crystal & system & method & remark & result \\
\hline
α-cristobalite SiO$_2$(101) with single silanols (one OH per surface Si) at 4.9 per nm² & reaction O-Ru(C5H5)* + N2H4 → O-Ru(NHNH2)* + CpH (co-reactant's ligand exchange; following O-H* + RuCp2 → O-Ru(C5H5)* + CpH; the grafted Ru is bonded to one O and one OH of the surface), 1.63 nm² cell & ωB97M-V//r²SCAN+rVV10 & r2SCAN+rVV10 missed its lab check on barriers; a spin crossing wasn't calculated; the path ends above the lowest product, and the step's own rise may be far lower & overall energy barrier including desorption (largest rise from any state to a later one) 4.27 eV \\
inward diffusion of N at the stepped Ru(10-15) surface & the most weakly bound atom of an adsorbed layer of 9.9 N atoms/nm² (10 per cell), with the others left on the surface, from its most stable site up to 2.15 Å deep to that 2.15 to 4.3 Å deep & rev-vdW-DF2 & not checked against measurements & effective barrier for the overall process, ZPE not included 2.04 eV; ZPE correction to the activation energy -0.03 eV; ν$_0$(300 °C) 8.4e+12 s⁻¹ \\